Computed values

optB88-vdW//r2SCAN+rVV10 predicts that the reaction GaMe3 → GaMe2* + Me* (GaMe3 = trimethylgallium) at a full inhibitor layer of butanethiol (bound by BuSH → C4H9S* + ½ H2; 5.6 per nm²), less one molecule per cell, on clean (100) surface of TiN (A = 1.78 nm² per cell) (remark: not checked against measurements; from a constrained structure, not a true saddle; the inhibitors move aside, over an unknown barrier; the reference layer relaxed to a lower form) has a transition-state energy (relative to the separated reactants) of 0.76 eV, an activation barrier (from the adsorbed state) of 1.30 eV and a shift of the transition-state energy by the inhibitor (inhibited less uninhibited surface, each at its best site) of 0.83 eV. rev-vdW-DF2//r2SCAN+rVV10 predicts that the reaction CoCp(CO)2 → Co(CO)2* + C5H5* (CoCp(CO)2 = dicarbonyl(cyclopentadienyl)cobalt) at a full inhibitor layer of butanethiol (bound by BuSH → C4H9S* + ½ H2; 6.1 per nm²) on clean cobalt (0001) surface (A = 1.47 nm² per cell) (remark: not checked against measurements; the inhibitors move aside, over an unknown barrier; the top may be a constrained point on the way into the layer) has a transition-state energy (relative to the separated reactants) of 3.82 eV and a shift of the transition-state energy by the inhibitor (inhibited less uninhibited surface, each at its best site) of 6.06 eV. r2SCAN+rVV10 predicts that the reaction CCTBA → C12H9Co2O6* + H* (by C-H scission; CCTBA = dicobalt hexacarbonyl tert-butylacetylene) at a full inhibitor layer of (dimethylamino)trimethylsilane (bound by SiMe3(NMe2) → SiC5H14N* + ½ H2; 1.9 per nm²), less one molecule per cell, on bare Ru(0001) (1.57 nm² cell) (remark: an unconfirmed saddle) has a Bader charge of the reacting C atom at the transition state of -0.46 e and a Bader charge of the reacting H atom at the transition state of -0.07 e. r2SCAN+rVV10 predicts that the reaction Mo(C6H6)2 → Mo(C6H6)* + C6H6* at a full inhibitor layer of butanethiol (bound by BuSH → C4H9S* + ½ H2; 6.1 per nm²) on bare W(110) (1.48 nm² cell) (remark: not checked against measurements; a structure isn't fully relaxed; from a constrained structure, not a true saddle; the inhibitors move aside, over an unknown barrier) has a transition-state energy (relative to the separated reactants) of 8.12 eV and a shift of the transition-state energy by the inhibitor (inhibited less uninhibited surface, each at its best site) of 11.82 eV. rev-vdW-DF2//r2SCAN+rVV10 gives the reaction [C2H3O2]* + Ru(chd)(CO)3 → [C2H3O2]Ru(chd)(CO)2* + CO (Ru(chd)(CO)3 = tricarbonyl(1,3-cyclohexadiene)ruthenium) at a full inhibitor layer of acetic acid (bound by AcOH → C2H3O2* + ½ H2; 6.7 per nm²) on clean copper (111) surface (A = 1.48 nm² per cell) (remark: not checked against measurements; an unconfirmed saddle) a transition-state energy (relative to the separated reactants) of 1.80 eV and an activation barrier (from the adsorbed state) of 2.13 eV. transition-state theory on optB88-vdW//r2SCAN+rVV10 predicts that the reaction MoCl5 → MoCl4* + Cl* at a full inhibitor layer of aniline (bound by aniline + OH* → C6H6N* + H2O; 4.6 per nm²) on hydroxylated m-HfO₂(1̄11) (2.3 terminal OH/nm², 2.3 bridging OH/nm²) (surface cell area 1.31 nm², p = 10 Pa) (remark: not checked against measurements; from a constrained structure, not a true saddle; with estimated vibrations) has a log10 of the rate constant of the reaction from the adsorbed state in s⁻¹ (400 °C) of -35.1. HSE06-D3(BJ)//r2SCAN+rVV10 gives the reaction MoOCl4 → MoOCl4* (with its Mo=O added across a bond of the surface's Si, which opens) on α-cristobalite SiO₂(101) slab terminated with chlorine at 4.9 atoms/nm² (A = 1.63 nm² per cell) (remark: r2SCAN+rVV10 missed its lab check on barriers) an activation barrier (from the adsorbed state) of 2.41 eV and a transition-state energy (relative to the separated reactants) of 1.81 eV. rev-vdW-DF2//r2SCAN+rVV10 gives the reaction Ru(dmbd)(CO)3 → Ru(dmbd)(CO)2* + CO* (Ru(dmbd)(CO)3 = tricarbonyl(2,3-dimethylbutadiene)ruthenium) on NiSi(010) (bare, space group Pnma, shortest axis b) (A = 1.13 nm² per cell) (remark: r2SCAN+rVV10 missed its lab check on barriers; the slab has a lower form) a transition-state energy (relative to the separated reactants) of -1.37 eV. HSE06-D3(BJ)//r2SCAN+rVV10 gives the reaction RuCp2 → Ru(C5H5)* + C5H5* (RuCp2 = bis(cyclopentadienyl)ruthenium) on amorphous Al₂O₃ with 7.2 × 10¹⁴ F atoms/cm² (A = 1.11 nm² per cell) (remark: r2SCAN+rVV10 missed its lab check on barriers; a lower path may exist; a structure isn't fully relaxed; one patch of a glass that a learned potential made; the slab has a lower form) an activation barrier (from the adsorbed state) of 3.34 eV and a transition-state energy (relative to the separated reactants) of 2.25 eV. r2SCAN+rVV10 predicts that the reaction N-H* + Ru(EtCp)2 → N-Ru(EtCp)* + EtCpH (Ru(EtCp)2 = bis(ethylcyclopentadienyl)ruthenium) on β-Si₃N₄(0001) (surface groups per nm²: 6.0 Si-H, 6.0 NH) (A = 1.50 nm² per cell) (remark: not checked against measurements; other bonds change too) has a reaction energy (from the separated reactants to the separated products) of 1.54 eV. r2SCAN+rVV10 gives the reaction Ge-H* + Hf(NMe2)4 → Ge-Hf(NMe2)3* + HNMe2 (Hf(NMe2)4 = tetrakis(dimethylamido)hafnium) on H-terminated Ge(100)-(2×1), one H per surface dimer atom (A = 1.28 nm² per cell) (remark: not checked against measurements) a reaction energy (from the separated reactants to the adsorbed products) of -0.89 eV, a reaction energy (from the separated reactants to the separated products) of -0.49 eV and a desorption energy of the gaseous product of 0.40 eV. transition-state theory on r2SCAN+rVV10 predicts that the reaction Si3H8 → SiH2(SiH3)* + SiH3* (opening one of the surface's Si-Si bonds) on Si(110), with one H on each top Si atom (1.25 nm² cell, gas at 10 Pa) (remark: this method missed its lab check on sticking probabilities; with estimated vibrations) has a log10 of the prefactor of the reaction from the adsorbed state in s⁻¹ (250 °C) of 11.7 and a log10 of the rate constant of the reaction from the adsorbed state in s⁻¹ (250 °C) of -17.5. transition-state theory on HSE06-D3(BJ)//r2SCAN+rVV10 predicts that the reaction C2H3O2* + H2 → AcOH + H* at a full inhibitor layer of acetic acid (bound by AcOH + OH* → C2H3O2* + H2O; 3.4 per nm²) on amorphous WO₃ with 4.1 × 10¹⁴ OH/cm² (model of W native oxide) (surface cell area 1.46 nm², p = 10 Pa) (remark: r2SCAN+rVV10 missed its lab check on layers' densities and losses; from a constrained structure, not a true saddle; one patch of a glass that a learned potential made; other bonds change too; the loss may only thin the layer; the reference surface relaxed to a lower form; with estimated vibrations) has a log10 of the net rate per site in s⁻¹, ignoring competing reactions (150 °C) of -7.2, a log10 of the net rate per site in s⁻¹, ignoring competing reactions (250 °C) of -5.1, a log10 of the net rate per site in s⁻¹, ignoring competing reactions (350 °C) of -3.6 and a log10 of the net rate per site in s⁻¹, ignoring competing reactions (450 °C) of -2.5. r2SCAN+rVV10 gives bis(cyclopentadienyl)dimethylhafnium adsorbed on disordered RuO₂ adlayer on Ru(0001) with surface OH coverage of 3.8 per nm² (model of native RuOx on Ru) (A = 1.57 nm² per cell) (remark: not checked against measurements; a lower, reacted state exists; one patch of a glass that a learned potential made) a molecular adsorption energy (negative if bound) of -1.70 eV. transition-state theory on r2SCAN+rVV10 (no better than guessing on published processes) predicts that the initial uptake of bis(cyclopentadienyl)ruthenium with no inhibitor on bare TiC(100) versus amorphous SiO2 with 4.1 OH per nm² (precursor at 10 Pa) (remark: this method missed its lab check on sticking probabilities; first steps on ideal surfaces, not a film's selectivity; one patch of a glass that a learned potential made; the slab has a lower form; this approach missed its lab check on selectivity) has a log10 of the uptake rate on TiC(100) over that on SiO2 (150 °C) of 11.5, a log10 of the uptake rate on TiC(100) over that on SiO2 (250 °C) of 8.5 and a log10 of the uptake rate on TiC(100) over that on SiO2 (350 °C) of 6.4. transition-state theory on r2SCAN+rVV10 (no better than guessing on published processes) gives the initial uptake of dicarbonyl(cyclopentadienyl)cobalt with no inhibitor on clean copper (111) versus OH-terminated amorphous HfO₂ (6.7 OH/nm²) (precursor supplied at 10 Pa) (remark: this method missed its lab check on sticking probabilities; first steps on ideal surfaces, not a film's selectivity; one patch of a glass that a learned potential made; the limits are for a further step that takes 1 s or no time; this approach missed its lab check on selectivity; uptake on Cu(111) may be too high; uptake on HfO2 is rough) a lower limit of log10 of the uptake rate on Cu(111) over that on HfO2 (250 °C) of 8.3, a lower limit of log10 of the uptake rate on Cu(111) over that on HfO2 (350 °C) of 7.0, a upper limit of log10 of the uptake rate on Cu(111) over that on HfO2 (250 °C) of 10.9 and a upper limit of log10 of the uptake rate on Cu(111) over that on HfO2 (350 °C) of 9.9. optB88-vdW//r2SCAN+rVV10 predicts that the reaction Ru(acac)(CO)2* + H2 → RuH(CO)2* + Hacac on Cu2O(100) with 5.6 bridging OH per nm² (a model of copper's native oxide), carrying the product of O-H* + Ru(acac)2(CO)2 → O-Ru(acac)(CO)2* + Hacac (A = 1.43 nm² per cell) (remark: not checked against measurements; a lower path may exist; the precursor's own reaction is doubtful; the reference surface relaxed to a lower form; the surface rearranged as it relaxed) has an activation barrier (from the adsorbed state) of 1.39 eV and a transition-state energy (relative to the separated reactants) of 0.86 eV. transition-state theory on rev-vdW-DF2//r2SCAN+rVV10 predicts that bis(ethylcyclopentadienyl)ruthenium adsorbed on a full inhibitor layer of 3-hexyne (bound by hexyne + H* → C6H11*; 2.8 per nm²) on wurtzite CoO(0001) with 5.7 bridging OH per nm² (a model of native cobalt oxide) (A = 1.40 nm² per cell) (remark: not checked against measurements; this method nearly closes the oxide's gap; with estimated vibrations) has a log10 of the rate constant of molecular desorption in s⁻¹ (150 °C) of 12.7. optB88-vdW//r2SCAN+rVV10 gives the reaction Ru(tmm)(CO)3 → Ru(tmm)(CO)2* + CO* (Ru(tmm)(CO)3 = tricarbonyl(trimethylenemethane)ruthenium) at a full inhibitor layer of butanethiol (bound by BuSH → C4H9S* + H*; 2.5 per nm²) on clean (100) surface of TiC (A = 1.21 nm² per cell) (remark: not checked against measurements) a reaction energy (from the separated reactants to the adsorbed products) of -0.66 eV. optB88-vdW//r2SCAN+rVV10 predicts that the reaction Si(nPr)(OMe)3 → C6H15O3Si* + H* (by C-H scission, with the H going to the surface's N; Si(nPr)(OMe)3 = trimethoxy(propyl)silane) on bare TaN(100), cubic phase, distorted (A = 1.54 nm² per cell) (remark: not checked against measurements; a structure isn't fully relaxed; its electronic state is in doubt; the ideal slab's distortion is peculiar to this cell) has a reaction energy (from the separated reactants to the adsorbed products) of -2.45 eV.